{"compound": "volume diffusion of copper in ruthenium", "method": "r2SCAN+rVV10", "remark": "the same calculation in r2SCAN missed its lab check", "migration energy of the Cu–vacancy pair on Ru sites [eV]": 2.16}